Computed values

crystal  space group  theory  remark  excess enthalpy over a mechanical mixture of Ccce AuPb₄ and Ccce PdPb₄ [meV per atom]
PdAuPb₈ intermetallic  C222  DFT-PBEsol  doubtful: the cell and its end members may not have kept one structure  0.020